Calculated properties

r2SCAN+rVV10//rev-vdW-DF2 gives CH$_{2}$CH* dissociation into CH$_{2}$* and CH* on Ir(100) (remark: the same calculation in rev-vdW-DF2 missed its lab check) an activation barrier from the adsorbed reactant of 0.84 eV.
rev-vdW-DF2 predicts that the reaction Mo(CH2CHCH2)Cp(CO)2* → Mo(CH2CHCH2)Cp(CO)* + CO* on Mo(111) (remark: this method missed its lab check) has an activation barrier from the adsorbed reactant of 0.49 eV and an energy of the transition state relative to the gas-phase reactant of -4.40 eV.
optB88-vdW//rev-vdW-DF2 predicts that the reaction Si3H8* → SiH3SiHSiH3* + H* on Si-terminated TaSi2(10-12) precovered with 7.9 CH3O per nm² (1.53 nm² cell) (remark: the same calculation in rev-vdW-DF2 missed its lab check on clean surfaces' barriers; the surface itself rearranges; the layer rearranges into a lower form than its reference; an adsorbed state may be short-lived; it may split as it lands; the layer has a lower arrangement that the search missed; counts from the reactant's rearranged layer; the top may be too high, as its layer is in a higher form than the reactant's; the search may have missed a lower arrangement of the layer; may include a further rebuilding of the surface; getting through the layer probably has a higher barrier; only an estimate, as no saddle converged; further bonds break past the saddle) has an activation barrier from the adsorbed reactant of 1.81 eV.
RPBE//rev-vdW-DF2 predicts that the reaction Zr(CH3)2Cp2* → Zr(CH2)(CH3)Cp2* + H* on Si-terminated ZrSi2(021) (axes c < a < b) has an activation barrier from the adsorbed reactant of 0.89 eV and an energy of the transition state relative to the gas-phase reactant of 0.97 eV.
rev-vdW-DF2 predicts that the reaction Zr(cyclo[C(CH2)CHCHCHCH])(CH3O)(MeCp)(CH3)* → Zr(CH3O)(MeCp)(CH3)* + cyclo[C(CH2)CHCHCHCH]* on Al-terminated D023-ZrAl3(110) (remark: this method missed its lab check; the saddle is mainly another motion than the bond's breaking) has an activation barrier from the adsorbed reactant of 1.17 eV.
r2SCAN+rVV10//rev-vdW-DF2 gives the reaction Rh(Me-amd)(CO)2* → Rh(CO)2* + Me-amd* on Rh(111) precovered with 10.2 Si per nm² (1.57 nm² cell, Me-amd: N,N'-dimethylacetamidinate) (remark: the same calculation in rev-vdW-DF2 missed its lab check on clean surfaces' barriers; the surface itself rearranges; the slab's lower magnetic state isn't used) an activation barrier from the adsorbed reactant of 0.15 eV and an energy of the transition state relative to the gas-phase reactant of -4.02 eV.
optB88-vdW//rev-vdW-DF2 gives the reaction HCOOH* → COOH* + H* on Ru(0001) precovered with 2.5 acac per nm² (1.59 nm² cell, acac: acetylacetonate) (remark: the same calculation in rev-vdW-DF2 missed its lab check on clean surfaces' barriers; the saddle is mainly another motion than the bond's breaking) an activation barrier from the adsorbed reactant of 0.26 eV and a reverse activation barrier from the separately adsorbed products of 1.16 eV.
rev-vdW-DF2 predicts that the elementary step HF* → F* + H* on the Al-terminated RuAl(100) surface bearing 14.9 pre-adsorbed F per nm² (simulation cell of 1.07 nm² in the surface plane) (remark: this method missed its lab check on clean surfaces' barriers; the surface itself rearranges; the layer rearranges into a higher form than its reference, and a lower one may exist) has an activation barrier from the adsorbed reactant of 0.71 eV, a reverse activation barrier from the separately adsorbed products of 1.70 eV and an energy of the transition state relative to the gas-phase reactant of 0.39 eV.